Calculated properties

- Mn at the Σ5 CSL twist boundary on the (001) plane of fcc Rh, dopant on Rh site, 1.38 dopant atoms/nm²: r2SCAN + Landauer transport (remark: this method missed its lab check on pure metals' clean boundaries; what a magnetic solute adds depends strongly on the functional; may not be converged) specific resistance added to the clean boundary's 0.045 fΩ m², specific resistance 0.443 fΩ m², mean electron reflection probability 51.3 %, Landauer conductance per area 1.159 ×10¹⁵ S/m²
- Sn at the [1-10]-tilt Σ3 (112) coherent twin boundary in body-centered cubic Mo, dopant on Mo site, 8.22 dopant atoms/nm²: LAK + Landauer transport (remark: the same calculation in r2SCAN missed its lab check on pure metals' clean boundaries; the solute changed the boundary's structure; may not be converged) specific resistance added to the clean boundary's 0.578 fΩ m², specific resistance 1.25 fΩ m², mean electron reflection probability 59.1 %, Landauer conductance per area 0.4712 ×10¹⁵ S/m²
- Si substituting for Ti at the (011) twin boundary in C54 TiSi2, solute density 3.53 per nm², axis labels chosen so that a < b < c: PBEsol + Landauer transport (remark: the same calculation in r2SCAN missed its lab check on pure metals' clean boundaries; may not be converged) specific resistance added to the clean boundary's 0.831 fΩ m², specific resistance 1.61 fΩ m², mean electron reflection probability 49.7 %, Landauer conductance per area 0.3077 ×10¹⁵ S/m²
- Ni_Al at the Σ5(310)[001] STGB in NiAl (CsCl structure), areal solute density 3.86 atoms/nm²: PBEsol + Landauer transport (remark: the same calculation in r2SCAN missed its lab check on pure metals' clean boundaries; may not be converged) specific resistance added to the clean boundary's 0.037 fΩ m², specific resistance 0.593 fΩ m², mean electron reflection probability 37.4 %, Landauer conductance per area 0.6300 ×10¹⁵ S/m²
- interstitial O at the (211) twin boundary in θ-CuAl2, areal solute density 2.71 atoms/nm²: r2SCAN + Landauer transport (remark: this method missed its lab check on pure metals' clean boundaries; may include another fault beside the boundary; may not be converged) specific resistance added to the clean boundary's 0.085 fΩ m², specific resistance 0.999 fΩ m², mean electron reflection probability 48.7 %, Landauer conductance per area 0.4877 ×10¹⁵ S/m²
- O solute at the Σ7(0001) twist GB in hcp Ru, interstitial segregant, 0.75 atoms/nm² of boundary: PBEsol + Landauer transport (remark: the same calculation in r2SCAN missed its lab check on pure metals' clean boundaries; the solute changed the boundary's structure; may not be converged) specific resistance added to the clean boundary's -0.022 fΩ m², specific resistance 0.603 fΩ m², mean electron reflection probability 50.3 %, Landauer conductance per area 0.8332 ×10¹⁵ S/m²
- C at the grain boundary of a Σ7 (321)[-111] symmetric tilt bicrystal of fcc Ir, interstitial segregant, 1.21 atoms/nm² of boundary: LAK + Landauer transport (remark: the same calculation in r2SCAN missed its lab check on pure metals' clean boundaries; may not be converged) specific resistance added to the clean boundary's -0.079 fΩ m², specific resistance 0.738 fΩ m², mean electron reflection probability 59.2 %, Landauer conductance per area 0.8030 ×10¹⁵ S/m²
- fcc Cu asymmetric Σ75 grain boundary (3 -4 0)/(2 -11 10) (52.2°) with interstitial C, position 10 in the MLIP stability order of 70 sites (most stable = 1), coverage of 1.04 solute atoms per nm²: r2SCAN + Landauer transport (remark: this method missed its lab check on pure metals' clean boundaries) specific resistance added to the clean boundary's 0.056 fΩ m², specific resistance 0.251 fΩ m², mean electron reflection probability 22.7 %, Landauer conductance per area 0.9028 ×10¹⁵ S/m²